Simulation summary

Compound & Space group & Functional & Remark & Direction-averaged hole mass m$_{h}$ (harmonic mean) [mₑ] \\
\hline
Hf$_{2}$PtSe$_{4}$Te$_{2}$ & Cm & optB88-vdW & doubtful: the gap is so narrow that the bands may be inverted & 0.252 \\